| Compound | Space group | System | Method | Result |
|---|---|---|---|---|
| triclinic ordered GeSe0.25S0.75 | P-1, no. 2 | point defect Ir_Ge, chemically ordered alloy, 2i lattice site, coordination shell of 2 S and 1 Se with mean radius 2.48 Å | r²SCAN+rVV10 | iridium Bader net charge at a total defect charge of +1 0.25 e; iridium Bader net charge at a total defect charge of 0 0.12 e; iridium Bader net charge at a total defect charge of -1 -0.01 e; iridium Bader net charge at a total defect charge of -2 -0.13 e; iridium Bader net charge at a total defect charge of -3 -0.26 e |
| rhombohedral BaTiO3 | R3m | Ir on Ti's site | DFT (r2SCAN) | iridium Bader net charge at a total defect charge of +5 2.53 e; iridium Bader net charge at a total defect charge of +4 2.45 e; iridium Bader net charge at a total defect charge of +3 2.35 e; iridium Bader net charge at a total defect charge of +2 2.22 e; iridium Bader net charge at a total defect charge of +1 2.00 e; iridium Bader net charge at a total defect charge of 0 1.77 e |
| 1T-hafnium disulfide | P-3m1, no. 164 | point defect Ir_Hf | r²SCAN+rVV10 | iridium Bader net charge at a total defect charge of -1 0.59 e |